Simulation summary

We ran revPBE on tungsten replacing tantalum in Li2TaNbO6 (R3, no. 146) (1 out of 4) and found that its calculated width of the largest electronic gap close to EF is 2.770 eV and its calculated energy separation between the highest filled and lowest empty states is 0.000 eV.
When La2ScS3 (Immm, no. 71) is calculated with PBEsol, the formation energy per atom is -2.1 eV/atom.